DFT results

compound	space group	case	functional	electron affinity [eV]	lab value
ZrO2	#29	(100) surface plane, 5.3 Å film	revPBE	3.12	ZrO2 (phase not stated): electron affinity = 2.07 eV